DFT results

formula; case; functional; remark; result
atomic O on the TiN(100) surface; 7 O adatoms per cell (9.8 nm⁻²), the most weakly bound one in its preferred site while the rest remain adsorbed; rev-vdW-DF2; metastable, as a structure with a displaced host atom lies over 1 eV lower; "frequency ν of the softest of the three localized O modes with the host held fixed 159 cm⁻¹; median of the three oxygen vibration frequencies in the rigid-lattice approximation 177 cm⁻¹; O vibrational frequency (highest of three modes, frozen lattice) 893 cm⁻¹"
an extra O atom in amorphous Ru50Ti50; in one cell, at the most stable site, with nearby atoms Ti 1.94, Ti 1.95, Ti 1.97, Ti 1.98 Å away; DFT (r2SCAN); a learned potential made the glass; "frequency of the lowest of three localized O vibrations with the host held fixed 375 cm⁻¹; O local vibrational mode (LVM) frequency (middle of three, fixed host) 408 cm⁻¹; O vibrational frequency (frozen host, highest of three modes) 590 cm⁻¹"
atomic O on the stepped (211) facet of Rh; 7 O adatoms per cell (9.9 nm⁻²), the most weakly bound one in its preferred site while the rest remain adsorbed; rev-vdW-DF2; -; "frequency ν of the softest of the three localized O modes with the host held fixed 404 cm⁻¹; median of the three oxygen vibration frequencies in the rigid-lattice approximation 440 cm⁻¹; O vibrational frequency (highest of three modes, frozen lattice) 482 cm⁻¹"
additional O atom in a-Ta50Si20N30; single-cell value, site of lowest energy, neighbors Ta (2.14 Å), Ta (2.17 Å), Ta (2.18 Å), Ta (2.19 Å); DFT (r2SCAN); "a most stable site has a host atom moved to another place, and a lower one may have been missed; a learned potential made the glass"; "frequency of the lowest of three localized O vibrations with the host held fixed 328 cm⁻¹; O local vibrational mode (LVM) frequency (middle of three, fixed host) 362 cm⁻¹; O vibrational frequency (frozen host, highest of three modes) 492 cm⁻¹"
atomic oxygen on W(100); 1.2 × 10¹⁴ O atoms/cm², lowest-energy position; rev-vdW-DF2; -; "frequency ν of the softest of the three localized O modes with the host held fixed 190 cm⁻¹; median of the three oxygen vibration frequencies in the rigid-lattice approximation 366 cm⁻¹; O vibrational frequency (highest of three modes, frozen lattice) 583 cm⁻¹"
TS for O hopping inward at the stepped Ir(211) face; 15.1 at./nm² of adsorbed O (11 per simulation cell), path linking the weakest-bound atom's most stable surface and subsurface (to 2.15 Å depth) sites, others as surface spectators; rev-vdW-DF2; -; "frozen-host vibration frequency of the oxygen atom for the softer of its two modes transverse to the path 447 cm⁻¹; frozen-host vibration frequency of the oxygen atom for the harder of its two modes transverse to the path 560 cm⁻¹"
additional O atom in a-NbN; in one cell, at the highest saddle of the easiest endless path, with nearby atoms Nb 2.09, Nb 2.13, Nb 2.21, Nb 2.29, Nb 2.36 Å away; DFT (r2SCAN); "a learned potential made the glass; no mode is imaginary here, as the unstable one also moves the host"; "frequency of the lowest of three localized O vibrations with the host held fixed 198 cm⁻¹; O local vibrational mode (LVM) frequency (middle of three, fixed host) 436 cm⁻¹; O vibrational frequency (frozen host, highest of three modes) 564 cm⁻¹"